monoclinic ZrO2 (space group P21/c), Nb on Zr's site next to interstitial H, charge +1, spin 1/2, about C1 symmetry, nucleus: Nb with 7 O at 2.05 to 2.21 Å and 1 H at 2.34 Å, part of the defect and with the most spin | r2SCAN on HSE06 geometries (remark: not checked against measurements) | ⁹³Nb NQCC -77.5 MHz
β-Si$_3$N$_4$, Nb$_\text{Si}$, charge -1, spin 1, about Cs symmetry, nucleus: Nb with 5 N at 1.96 to 2.60 Å, part of the defect and with the most spin | r2SCAN on HSE06 geometries (remark: not checked against measurements) | ⁹³Nb NQCC 36.7 MHz
baddeleyite-type HfO$_2$, F$_\text{i}$-Nb$_\text{Hf}$, charge -1, spin 1/2, about C1 symmetry, nucleus: Nb with 7 O at 2.02 to 2.35 Å and 1 F at 2.50 Å, part of the defect and with the most spin | PBEsol on HSE06 geometries (remark: not checked against measurements) | ⁹³Nb NQCC 74.2 MHz